monoclinic La8O4S7Se (Pm) by SevenNet-l3i5 (machine-learned potential) → isotropic shear modulus μ (Hill approximation) 25.11 GPa, VRH-averaged elastic modulus E 65.52 GPa, highest zone-center phonon frequency of the computed cell 424.5 cm-1, energy relative to the composition-weighted average of La2OS2 and La2OSe2 in their Pnma forms -1.757 meV per atom, Hill-averaged Poisson ratio 0.305, longitudinal sound speed in the polycrystalline material 4.125 km s⁻¹